Simulation summary

PBE run on Pd-Na compound Pd₂Na [P6₃/mmc], biaxial ε_∥ = +2.4%, (0001) plane finished: perpendicular strain ε_⊥ along the (0001) normal = -1.523 %
rev-vdW-DF2 run on ordered SnSi₁.₅Ge₀.₅C₂ [P3m1], biaxial ε_∥ = -2.25%, (0001) plane finished: perpendicular strain ε_⊥ along the (0001) normal = 0.370 %
PBEsol run on wurtzite AlSb, biaxial ε_∥ = -1.5%, (0001) plane finished: perpendicular strain ε_⊥ along the (0001) normal = 0.770 %
PBEsol run on hexagonal VSi₂, biaxial ε_∥ = +1%, (0001) plane finished: perpendicular strain ε_⊥ along the (0001) normal = -0.315 %
r²SCAN run on calcite LuBO₃, biaxial ε_∥ = +2%, (0001) plane finished: perpendicular strain ε_⊥ along the (0001) normal = -2.481 %
PBE+D3(BJ) run on 1T-PtSe2 [P-3m1], +2% biaxial strain in the (0001) plane finished: perpendicular strain ε_⊥ along the (0001) normal = -2.587 %
PBE run on ordered W₀.₁₂₅Mo₀.₈₇₅N [P6̄m2], biaxial ε_∥ = +0.8%, (0001) plane finished: perpendicular strain ε_⊥ along the (0001) normal = -0.428 %
PBEsol run on aluminum nitride (AlN), biaxial ε_∥ = +0.5%, (0001) plane finished: perpendicular strain ε_⊥ along the (0001) normal = -0.308 %
PBE+D3(BJ) run on Bi6 Se1 Te5 [P3m1], biaxial ε_∥ = -2%, (0001) plane finished: perpendicular strain ε_⊥ along the (0001) normal = 2.315 %
PBE run on β-Si₃N₄, biaxial ε_∥ = +1.5%, (0001) plane finished: perpendicular strain ε_⊥ along the (0001) normal = -0.547 %
PBEsol run on rubidium titanium platinum bromide (Rb₄TiPtBr₁₂) [P3̄m1], biaxial ε_∥ = +0.8%, (0001) plane finished: perpendicular strain ε_⊥ along the (0001) normal = -0.203 %
PBEsol run on Ce3 Cl3 O6 Ta1 [P6₃/m], biaxial ε_∥ = +0.8%, (0001) plane finished: perpendicular strain ε_⊥ along the (0001) normal = -0.362 %
PBE run on zirconium molybdenum nitride (ZrMoN₂) [P3̄m1], biaxial ε_∥ = -3%, (0001) plane finished: perpendicular strain ε_⊥ along the (0001) normal = 1.481 %
PBE+D3(BJ) run on tungsten niobium oxide (WNbO₄) [P6̄m2], biaxial ε_∥ = -2%, (0001) plane finished: perpendicular strain ε_⊥ along the (0001) normal = 0.844 %
PBEsol run on hafnium tungsten molybdenum nitride (HfW₃Mo₂N₆) [P3̄m1], biaxial ε_∥ = -1%, (0001) plane finished: perpendicular strain ε_⊥ along the (0001) normal = 0.593 %
rev-vdW-DF2 run on hexagonal MoTe₂, biaxial ε_∥ = +1.5%, (0001) plane finished: perpendicular strain ε_⊥ along the (0001) normal = -0.781 %
PBE run on aluminum oxide (Al₂O₃) [R3̄], biaxial ε_∥ = -1.5%, (0001) plane finished: perpendicular strain ε_⊥ along the (0001) normal = 0.630 %
PBE+D3(BJ) run on ordered GaTe₀.₂₅Se₀.₅S₀.₂₅ [P3m1], biaxial ε_∥ = -4.5%, (0001) plane finished: perpendicular strain ε_⊥ along the (0001) normal = 2.868 %
PBE run on LuNiFeO4 [R3m], -1% biaxial strain in the (0001) plane finished: perpendicular strain ε_⊥ along the (0001) normal = 0.999 %
PBEsol run on C3 N1 Zr4 [R3̄m], biaxial ε_∥ = -2.25%, (0001) plane finished: perpendicular strain ε_⊥ along the (0001) normal = 1.296 %
LDA run on beryllium hafnium aluminum antimonide (Be₂Hf₂AlSb) [P6̄m2], biaxial ε_∥ = -0.8%, (0001) plane finished: perpendicular strain ε_⊥ along the (0001) normal = 0.719 %
PBE run on Ag-In-Sn-Bi compound Ag₉InSnBi [P3m1], biaxial ε_∥ = +2%, (0001) plane finished: perpendicular strain ε_⊥ along the (0001) normal = -2.212 %
r²SCAN run on In3Ga2P2As3 [R3m], -0.5% biaxial strain in the (0001) plane finished: perpendicular strain ε_⊥ along the (0001) normal = 0.266 %
PBEsol run on ScLaBiFeO6 [R3], +1.6% biaxial strain in the (0001) plane finished: perpendicular strain ε_⊥ along the (0001) normal = -1.699 %
PBE run on Bi1 Nb2 S4 Sb1 [P3̄m1], biaxial ε_∥ = +0.5%, (0001) plane finished: perpendicular strain ε_⊥ along the (0001) normal = -0.157 %
PBEsol run on ordered InAl₀.₅Ga₀.₅O₃ [R3], biaxial ε_∥ = -2%, (0001) plane finished: perpendicular strain ε_⊥ along the (0001) normal = 1.680 %
PBEsol run on indium gallium aluminum phosphide (InGaAlP₃) [P3m1], biaxial ε_∥ = +1%, (0001) plane finished: perpendicular strain ε_⊥ along the (0001) normal = -0.526 %
rVV10 run on hexagonal GeSb₄Te₇, biaxial ε_∥ = -1.6%, (0001) plane finished: perpendicular strain ε_⊥ along the (0001) normal = 1.761 %
PBE run on Y2Sc2Al3N7 [R-3m], +2.4% biaxial strain in the (0001) plane finished: perpendicular strain ε_⊥ along the (0001) normal = -0.937 %
PBE run on Fe3 Li2 O8 Te1 [P6₃mc], biaxial ε_∥ = +2.25%, (0001) plane finished: perpendicular strain ε_⊥ along the (0001) normal = -1.500 %
PBE run on Ge2Si3C3Sn2 [R3m], +1.6% biaxial strain in the (0001) plane finished: perpendicular strain ε_⊥ along the (0001) normal = -0.487 %
PBE run on ordered Zr₀.₅Ti₀.₅N [R3̄m], biaxial ε_∥ = -3.6%, (0001) plane finished: perpendicular strain ε_⊥ along the (0001) normal = 2.986 %